Computed values

NaRhTe$_{2}$ (space group R3m)
functional: PET-OMat-S (machine-learned potential)
remark: without LO-TO splitting
maximum zone-center phonon frequency (no LO-TO splitting): 193 cm-1

Ca2Rh3 (space group Immm)
functional: r2SCAN+rVV10
density of states within about 0.2 eV of the Fermi energy: 0.587 states/eV per atom
spin polarization near the Fermi level: -30.47 %
maximum site-projected spin moment: 0.526 μ_B

AlCuNiZr (space group P$\bar{3}$m1)
functional: r2SCAN
density of states within about 0.2 eV of the Fermi energy: 0.479 states/eV per atom
energy per atom referenced to the F$\bar{4}$3m structure: -6.81 meV/atom

Ta4Cr (space group I4/m)
functional: HSEsol
density of states within about 0.2 eV of the Fermi energy: 0.770 states/eV per atom

Ca$_{2}$PtSe (space group P4/mmm)
functional: r2SCAN
remark: doubtful: two programs disagree under PBEsol
m$_{e}$*: 0.18 m_0

Mo$_{3}$Ta$_{2}$Ti (space group Cmm2)
functional: SOGGA
cell volume per atom: 16.1 Å³ per atom

C$_{4}$CrSi$_{2}$W (space group P3m1)
functional: PBEsol+DMFT
largest long-lived d-shell local moment in the paramagnetic state: 1.192 μ_B
max. instantaneous d moment: 2.224 μ_B
ratio of the quasiparticle effective mass to the band mass: 1.982

ordered ZnS₀.₂₅Se₀.₂₅Te₀.₅ (space group P4̄2m)
functional: HSE06
calculated band gap: 1.93 eV

AlAsCdS (space group R3m)
functional: rSCAN
calculated smallest valence-to-conduction band gap at the same k-point: 1.704 eV

Cd$_{3}$MgSSeTe$_{2}$ (space group Pm)
functional: PBEsol
remark: doubtful
ε(0): 10.1

Ag$_{2}$Au$_{4}$CdZn (space group I4/mmm)
functional: r2SCAN
remark: doubtful: the cell and its end members may not have kept one structure
energy of mixing ΔE$_{mix}$ (reference states: Au$_{2}$AgZn and Au$_{2}$AgCd, both in space group P4/mmm): 20.69 meV/atom

CuPt$_{2}$W (space group P4/mmm)
functional: HISS+SOC
density of states within about 0.2 eV of the Fermi energy: 0.278 states/eV per atom
avg. Fermi velocity v$_{F}$: 7.435 10⁵ m/s
shear modulus (VRH average): 123.1 GPa
Young's modulus (Voigt–Reuss–Hill average): 316.9 GPa
elastic stiffness c11: 467.9 GPa
elastic stiffness c12: 120.1 GPa

BeCdHgTe$_{3}$ (space group Imm2)
functional: MACE-MPA-0 (machine-learned potential)
formation enthalpy: -0.29 eV per atom

InO$_{6}$Sc$_{3}$ (space group R$\bar{3}$)
functional: PBEsol
cell volume per atom: 12.2 Å³ per atom

SrCa2S3 (space group P-3m1)
functional: PBEsol on HSE06 bands + SOC
mean mobility of electrons over crystal directions at room temperature: 65.21 cm² V⁻¹ s⁻¹
ab-plane electron mobility μ$_{e}$ at room temperature: 65.25 cm² V⁻¹ s⁻¹
c-axis component of the electron mobility tensor at room temperature: 65.11 cm² V⁻¹ s⁻¹

Lu2Zr2O7 (space group C2/m)
functional: PBEsol
formation enthalpy: -3.45 eV per atom

La$_{2}$NaRbTe$_{4}$ (space group P2/m)
functional: GW (G0W0@PBE)
calculated band gap: 2.31 eV

Ir$_{7}$Ru (space group Fm$\bar{3}$m)
functional: PBEsol
electrical resistivity at 300 K: 5.1 μΩ·cm

La$_{6}$O$_{2}$Sn$_{3}$ (space group I4/mmm)
functional: r2SCAN
remark: without LO-TO splitting
maximum zone-center phonon frequency (no LO-TO splitting): 286 cm-1

Ba2PtGa (space group R3m)
functional: r2SCAN
remark: without LO-TO splitting
maximum zone-center phonon frequency (no LO-TO splitting): 166 cm-1

TiAg3 (space group I4/mmm)
functional: PBEsol
cell volume per atom: 16.5 Å³ per atom

BaCo$_{2}$O$_{6}$ (space group P$\bar{3}$1m)
functional: PBEsol
density of states within about 0.4 eV of the Fermi energy: 0.539 states/eV per atom
spin polarization near the Fermi level: -47.88 %
shear modulus (VRH average): 40.32 GPa
Young's modulus (Voigt–Reuss–Hill average): 107.4 GPa
elastic stiffness c11: 196.5 GPa
elastic stiffness c12: 97.89 GPa

Ag$_{2}$CsKO$_{4}$ (space group C2), biaxial ε$_{∥}$ = -3%, (001) plane
functional: SCAN+rVV10
cell volume per atom: 21.0 Å³ per atom

CsCl-type MnNi
functional: HSE06
density of states within about 0.2 eV of the Fermi energy: 0.126 states/eV per atom
spin polarization near the Fermi level: 100 %
maximum site-projected spin moment: 4.068 μ_B